Computed values

Formula, Symmetry, System, Functional, Remark, Result
ordered In₀.₂₅Ga₀.₇₅Se, -, "neutral selenium vacancy (V_{Se}) (site 2 of 4) in a sheet, 32-atom supercell", PBEsol, doubtful, electron affinity χ 4.61 eV
Mn2CoAl, F-43m, -, MS-B86bl, -, maximum local spin moment 3.559 μB
Mo₂Pd₃, -, "(001)-oriented slab, ~10 Å slab cut parallel to the {100} planes of the cubic parent structure", PBEsol, -, WF 4.37 eV
Mg2RhSi, P63/mmc, -, r2SCAN, -, unit cell dimension a 4.165 Å; c-axis length 8.879 Å
tetragonal Sn₂Si₃C₂Ge₃, No. 119, "(100) face, 5.6 Å thick film", r2SCAN, -, D(E) averaged from about 0.2 eV below to about 0.2 eV above EF 0.445 states/eV per atom
orthorhombic barium triselenide, No. 63, "(001) face, 11.7 Å thick film", PBEsol, -, electron affinity χ 3.97 eV
orthorhombic NaSrTa₂O₆, No. 65, -, r2SCAN, -, unit cell dimension a 7.926 Å; unit cell dimension b 7.941 Å; c-axis length 4.007 Å
Ca3TaN3, Cmcm, "(001) surface, 7.6 Å film", PBEsol, -, ionization potential 3.20 eV
orthorhombic Ta₂NbMoSe₈, No. 44, -, TM, -, D(E) averaged from about 0.4 eV below to about 0.4 eV above EF 0.598 states/eV per atom
tetragonal Y₂PtAl, No. 123, "(110) face, 5.0 Å thick film", PBEsol, -, WF 3.42 eV
hexagonal Be₂Ru, No. 194, "(10-10) face, 3.7 Å thick film", HSE03, -, D(E) averaged from about 0.2 eV below to about 0.2 eV above EF 0.442 states/eV per atom
tetragonal Pd₂Au₂Al, No. 139, "tin substituting for aluminum (Sn_{Al}), substitution level 1/5", r2SCAN, -, substitution energy 1.56 eV